| Compound | System | Theory | Remark | Result |
|---|---|---|---|---|
| O vacancy with 2 N in place of 2 O beside it near the interface of Al2O3 on GaN(0001) | 0.8 Å into the amorphous Al2O3 from interface 1, the Ga face, (0001), of GaN against Al2O3 | r2SCAN meta-GGA | one site in one model; a lower structure may be missing; the defect moves or rebonds away from this site; includes a wider rearrangement of the stack; not checked against measurements | passivation reaction energy (negative if exothermic) exchanging atoms with N2 molecules and O2 molecules (Fermi level at mid-gap of GaN) 6.32 eV |
| O vacancy with 2 N in place of 2 O beside it near the interface of amorphous HfO₂ on amorphous InGaZn₄O₇ | 0.2 Å into the amorphous HfO2 from interface 1 | HISS | one site in one model; the defect moves or rebonds away from this site; a lower structure may be missing; involves a charge at which two N have bonded as N2 or its anion; its depth differs with its charge; not checked against measurements | passivation reaction energy (negative if exothermic) exchanging atoms with N2 molecules and O2 molecules (Fermi level at mid-gap of amorphous InGaZn4O7) 2.46 eV |